Crystal, System, Functional, Remark, Result
atomic O on the Si-terminated tetragonal MoSi2(112) surface, "1.2 O atoms/nm², most stable site", rev-vdW-DF2, this method missed its lab check on pure metals, energy of adsorption per O atom from H2O gas with release of H2 gas (negative for an exothermic process) -0.93 eV
Mn on W's site in free-standing monolayer 2H-WS2, -, HSE06 hybrid DFT, "a hybrid suits the metal reservoir poorly; a lower bound, as the guest's own compounds aren't counted; not checked against measurements", "uncharged-defect formation energy (W-rich, μ_Mn from bulk α-Mn) 2.80 eV; uncharged-defect formation energy (S-rich, μ_Mn from bulk α-Mn) 0.05 eV"
dissociative electron attachment to gas-phase SeO(OH) yielding Se(OH)⁻ + O, -, CCSD(T)//ωB97X-D3(BJ), not checked against measurements, thermochemical reaction threshold ΔE(0 K) 2.33 eV
W in the Σ5 (001) twist grain boundary of FCC Rh, "preferred segregation site, areal solute density 1/0.72 nm⁻²", r2SCAN meta-GGA, -, nearest Rh neighbour distance from the W solute 2.61 Å; q_Bader of the W solute 1.19 e; V_Voronoi of the W solute 13.5 Å^3